First-principles data

formula & symmetry & system & method & remark & result \\
\hline
orthorhombic PbCdSn$_2$Se$_4$ & Pmmm & +3.38% shear strain between [100] and [010] & N12 & - & energy relative to the unstrained cell 1.300 meV/atom; shear stress 0.496 GPa \\
cubic AgSn$_2$ & Fm$\bar{3}$m & +1.6% biaxial strain in the (111) plane, other dimensions held & DFT (PBEsol) & - & energy relative to the unstrained cell 5.347 meV/atom; mean in-plane stress, positive in tension 2.011 GPa \\
trigonal InAlN$_2$ & P3m1 & +0.75% uniaxial strain along [0001] & PET-OMat-S (machine-learned potential) & - & energy relative to the unstrained cell 0.548 meV/atom; uniaxial stress, positive in tension 1.840 GPa \\
rutile stannic oxide & - & -0.8% uniaxial strain along [110] & DFT (PBEsol) & - & energy relative to the unstrained cell 0.816 meV/atom; uniaxial stress, positive in tension -2.694 GPa \\
orthorhombic YAgSSe & Cmm2 & +0.75% uniaxial strain along [010] & r2SCAN meta-GGA & - & energy relative to the unstrained cell 0.360 meV/atom; uniaxial stress, positive in tension 0.662 GPa \\
2H-SnS2 & P-3m1 & +3.6% shear strain between [0001] and [11-20] & r²SCAN+D3(BJ) & - & energy relative to the unstrained cell 0.892 meV/atom; shear stress 0.341 GPa \\
Zn3Al & C2/m & +1% biaxial strain in the (010) plane & DFT (PBEsol) & doubtful: the k-mesh, or the interpolation on it, may be too coarse & energy relative to the unstrained cell 1.509 meV/atom; mean in-plane stress, positive in tension 1.396 GPa \\
trigonal GaAlSb$_2$ & P3m1 & +1% uniaxial strain along [0001] & WC & - & energy relative to the unstrained cell 0.842 meV/atom; uniaxial stress, positive in tension 1.006 GPa \\
cubic Sr$_2$Ge (distrontium germanide) & Fm$\bar{3}$m & -1.5% uniaxial strain along [111] & r2SCAN meta-GGA & - & energy relative to the unstrained cell 1.083 meV/atom; uniaxial stress, positive in tension -0.586 GPa \\
orthorhombic BaCu$_2$GeSe$_4$ & I222 & -0.75% biaxial strain in the (001) plane & DFT (PBEsol) & - & energy relative to the unstrained cell 0.635 meV/atom; mean in-plane stress, positive in tension -0.548 GPa \\
Sr4SnTe5 & I4/mmm & +1.5% uniaxial strain along [001] & SG4 & - & energy relative to the unstrained cell 2.034 meV/atom; uniaxial stress, positive in tension 1.235 GPa \\
HfS2 & R-3m & +1% uniaxial strain along [0001], other dimensions held & rev-vdW-DF2 & - & energy relative to the unstrained cell 0.118 meV/atom; uniaxial stress, positive in tension 0.320 GPa \\
L12 PtNi$_3$ & - & -1% biaxial strain in the (110) plane & PET-OMat-S (machine-learned potential) & - & energy relative to the unstrained cell 2.774 meV/atom; mean in-plane stress, positive in tension -3.667 GPa \\
tetragonal Sn$_2$GeSi$_5$ & P$\bar{4}$2m & +4.5% uniaxial strain along [110], other dimensions held & DFT (PBEsol) & - & energy relative to the unstrained cell 18.21 meV/atom; uniaxial stress, positive in tension 5.306 GPa \\
monoclinic Rb$_2$PdAsP & P2$_1$/m & -1.2% biaxial strain in the (001) plane & DFT (PBEsol) & - & energy relative to the unstrained cell 0.787 meV/atom; mean in-plane stress, positive in tension -0.373 GPa \\
monoclinic Ba$_2$BiTaO$_6$ & C2/m & +2% uniaxial strain along [001], other dimensions held & r2SCAN meta-GGA & - & energy relative to the unstrained cell 4.545 meV/atom; uniaxial stress, positive in tension 4.531 GPa \\